DFT results

HfTeSe₄, Br_Se (next to 2 Hf and 1 Te) in a sheet, sublattice concentration 1/24 by r²SCAN+rVV10 (remark: doubtful) => substitution energy E_sub 0.02 eV
BaIrPtS₂O₄ (C2, No. 5) by LDA => calculated E_gap 0.00 eV
(001) Ag₄Al₃ surface (I4/mmm, No. 139), film thickness 13.9 Å by r²SCAN+D4 => WF 4.71 eV
SrAgIn₂Sn (I4mm, No. 107) by r2SCAN => density of states within about 0.4 eV of the Fermi energy 0.231 states/eV per atom
(100) BaIrRhP₂ surface (I-4m2, No. 119), film thickness 5.9 Å by BLYP (remark: doubtful: it includes the strain energy of another functional's geometry) => surface energy σ 0.63 J/m2
RbTe (P-62m, No. 189) by r2SCAN => calculated max. energy gap near EF 0.790 eV, calculated energy gap between occupied and unoccupied states 0.790 eV
(0001) Ru₃Co₂Ni₂ surface (R-3m, No. 166), film thickness 14.3 Å by PBEsol => WF 4.91 eV
(010) Cu₂O₃ surface (Fdd2, No. 43), film thickness 14.9 Å by LDA (remark: doubtful: it includes the strain energy of another functional's geometry) => surface energy σ 1.44 J/m2
RuZn₂Si, (10-10)-cut slab, ~10 Å thick, indexed on the ordered crystal's axes, outermost Ru replaced by Co by PBEsol => WF 4.31 eV
LaSbO₄ (I4₁/a, No. 88) by PBEsol => electron band mass 0.45 m0
(001) LaRhSi surface (P2₁3, No. 198), film thickness 12.7 Å by r²SCAN+D3(BJ)+SOC => density of states within about 0.2 eV of the Fermi energy 0.554 states/eV per atom
CuPS (Pnma), (010) surface, 3.5 Å film by r²SCAN+rVV10 => electron affinity (EA) 4.02 eV
B2 TiRu (Pm-3m), Gd substituting for Ti, 1 in 16 by r2SCAN (remark: doubtful: it includes the strain energy of another functional's geometry) => substitution energy E_sub 2.37 eV
Ca₄Mg₂Pd₅AuAs₈ (Amm2, No. 38), two solute atoms near each other by TM => density of states within about 0.4 eV of the Fermi energy 0.350 states/eV per atom
NbRhCoGa (I-4m2), Sn substituting for Ga, 20% Sn by HSE06 => density of states within about 0.4 eV of the Fermi energy 0.456 states/eV per atom
SrPdNiZn (R3m), (11-20) surface, 8.5 Å film by PBEsol => density of states within about 0.2 eV of the Fermi energy 0.476 states/eV per atom
(101) MgRu₂Al₃ surface (P4/mmm, No. 123), film thickness 11.7 Å by HSE06 => calculated E_gap 0.00 eV
LaY₃PtCu₃ (Pmm2, No. 25) by vdW-DF2 => E_form -0.59 eV atom⁻¹
W₄MoN₅ (P-6m2, No. 187), Ta_W (site 1 of 2), sublattice concentration 1/16 by PBEsol => substitution energy E_sub -2.20 eV
(100) BaAg₂AlSe₄ surface (I222, No. 23), film thickness 10.4 Å by HSE06 (remark: doubtful: a label or description may not fit the structure that was computed) => WF 5.93 eV
(010) WAs₂ surface (Cmc2₁, No. 36), film thickness 11.7 Å by PBEsol => surface energy σ 1.22 J/m2
CdZn₂HgSe₃Te (Cm, No. 8) by PET-OMAD-S (machine-learned potential) => transverse acoustic velocity vT in polycrystalline form 1.754 km/s, Debye temperature (elastic) 196.2 K
ZrAuIn (P-62m, No. 189) by HSE06 (remark: doubtful: it includes the strain energy of another functional's geometry) => E_form -0.50 eV atom⁻¹
KRuTeO₆ (P312, No. 149) by SevenNet-0 (machine-learned potential) (remark: not the ground state) => c44 11.96 GPa, ν_VRH 0.317, speed of sound (longitudinal, polycrystalline) 4.106 km/s, transverse acoustic velocity vT in polycrystalline form 2.127 km/s, Debye temperature (elastic) 280.4 K